DFT-PBEsol run on fluorite-type NiSi2 finished: a-axis length = 5.400 Å, ρ = 4.846 g/cm³, average distance from each atom to its closest neighbor = 2.338 Å, min. Si–1NN distance = 2.338 Å, maximum first-shell Si–neighbour separation r_max = 2.338 Å [experiment: a = 5.4 Å (C1), density = 4.8 g/cm³ (300 K)]
PET-MAD-S 1.6 (machine-learned potential) run on Y2Ga3N5 (space group Immm, no. 71) finished: average volume per atom = 11.7 Å3/atom
PET-OMat-S (machine-learned potential) run on RuCuCo (space group Imm2) finished: incompressibility = 175 GPa
DFT-PBE run on Pb2CdTe3 (space group P-3m1, no. 164) finished: average volume per atom = 33.1 Å3/atom